Simulation summary

[r2SCAN meta-GGA] benitoite-type BaTiSi3O9: percent change of axes for 1 percent of volume (a) = 0.37, percent change of axes for 1 percent of volume (c) = 0.26
[r2SCAN meta-GGA] Fe7Co (space group P4/mmm): percent change of axes for 1 percent of volume (a) = 0.32, percent change of axes for 1 percent of volume (c) = 0.37
[r2SCAN meta-GGA] Ir3Si4 (space group Pnma, orthorhombic): percent change of axes for 1 percent of volume (a) = 0.30, percent change of axes for 1 percent of volume (b) = 0.35, percent change of axes for 1 percent of volume (c) = 0.36
[r2SCAN meta-GGA] Y2Hf2O5S2 (space group I4/mmm): percent change of axes for 1 percent of volume (a) = 0.34, percent change of axes for 1 percent of volume (c) = 0.33
[r²SCAN+rVV10] germanium diselenide (space group Ibam, orthorhombic): percent change of axes for 1 percent of volume (a) = 0.49, percent change of axes for 1 percent of volume (b) = 0.42, percent change of axes for 1 percent of volume (c) = 0.10
[r2SCAN meta-GGA] TlNdMo2O8 (space group P4/nnc, tetragonal): percent change of axes for 1 percent of volume (a) = 0.43, percent change of axes for 1 percent of volume (c) = 0.14
[r2SCAN meta-GGA] FeRh2Se4 (space group C2/m, monoclinic): percent change of axes for 1 percent of volume (a) = 0.56, percent change of axes for 1 percent of volume (b) = 0.14, percent change of axes for 1 percent of volume (c) = 0.25
[r²SCAN+rVV10] monoclinic As2Se3 (space group P21/c): percent change of axes for 1 percent of volume (a) = 0.55, percent change of axes for 1 percent of volume (b) = 0.46, percent change of axes for 1 percent of volume (c) = 0.05
[r²SCAN+U] TiVO4 (space group Cm, monoclinic): percent change of axes for 1 percent of volume (a) = 0.62, percent change of axes for 1 percent of volume (b) = 0.26, percent change of axes for 1 percent of volume (c) = 0.13
[r2SCAN meta-GGA] Ag2MgF8 (space group P21/c): percent change of axes for 1 percent of volume (a) = 0.24, percent change of axes for 1 percent of volume (b) = 0.54, percent change of axes for 1 percent of volume (c) = 0.24
[r2SCAN meta-GGA] BaSrSnO4 (space group Cmcm, orthorhombic): percent change of axes for 1 percent of volume (a) = 0.35, percent change of axes for 1 percent of volume (b) = 0.29, percent change of axes for 1 percent of volume (c) = 0.35
[r²SCAN+U] CaMn2SnO6 (space group R3, rhombohedral): percent change of axes for 1 percent of volume (a) = 0.22, percent change of axes for 1 percent of volume (c) = 0.56
[r2SCAN meta-GGA] hexagonal monocalcium aluminate: percent change of axes for 1 percent of volume (a) = 0.23, percent change of axes for 1 percent of volume (c) = 0.54
[r2SCAN meta-GGA] Ba2CuF6 (space group Cmce, orthorhombic): percent change of axes for 1 percent of volume (a) = 0.31, percent change of axes for 1 percent of volume (b) = 0.27, percent change of axes for 1 percent of volume (c) = 0.42
[r2SCAN meta-GGA] Ti2VC2 (space group C2/m, monoclinic): percent change of axes for 1 percent of volume (a) = 0.34, percent change of axes for 1 percent of volume (b) = 0.31, percent change of axes for 1 percent of volume (c) = 0.37
[r2SCAN meta-GGA] beta-silicon nitride: percent change of axes for 1 percent of volume (a) = 0.34, percent change of axes for 1 percent of volume (c) = 0.31